hexagonal Co3Pd intermetallic in #194
functional: r2SCAN meta-GGA
compression modulus: 204 GPa

CsMg2Cu3P2 in R-3m
functional: DFT (PBEsol)
compression modulus: 37 GPa

orthorhombic Zr5Pt2In4 intermetallic in #55, (310)-oriented surface
functional: r2SCAN meta-GGA
surface energy γ: 1.47 J m⁻²

hexagonal cadmium sulfide CdS in #194
functional: r2SCAN meta-GGA
magnetic moment: 0.00 μB/atom